DFT results

Compound & Symmetry & Functional & Band center ε_5s − E$_{VBM}$ of occupied Sb states [eV] & per-atom electron population of the occupied Sb(5p) states & per-atom electron population of the occupied Cl(3p) states & Band center ε_3p − E$_{VBM}$ of occupied Cl states [eV] \\
\hline
Cs4InSbCl12 & P4/mmm & r2SCAN+rVV10 & -11.05 & 2.2 & 5.5 & -1.67 \\